First-principles data

## CsS2 (I4/mmm)
PET-OMAD-S (machine-learned potential) results
V/N: 33 Å³/atom

## BiNbLi₂O₆ (R3̄), under biaxial strain of +4.5% in the (0001) plane
SevenNet-0 (machine-learned potential) results
V/N: 12 Å³/atom

## MgCuN (F-43m)
PBEsol results
V/N: 11 Å³/atom

## AlScTi₂O₆ (P4/mmm)
MACE-MPA-0 (machine-learned potential) results
V/N: 11 Å³/atom

## ilmenite cadmium metastannate (R3̄)
r²SCAN results
V/N: 13 Å³/atom

## Ni₃PtSi₄ (Pm)
SevenNet-l3i5 (machine-learned potential) results
V/N: 13 Å³/atom

## LiAgS (F-43m)
LDA results
V/N: 16 Å³/atom

## Cr₂CaSrF₁₀ (I4/mmm)
PBE+U results
V/N: 12 Å³/atom